* Hg2ZnS3 (space group Cmc21), (100) surface, ending in HgS over ZnS, from the bulk band edges: r2SCAN CBM depth below vacuum 5.2 eV
* CuSbS3 (space group No. 148), (11-20) facet, terminated by S over 2 S and Cu2Sb2, from the bulk band edges: HSE06 CBM depth below vacuum 5.6 eV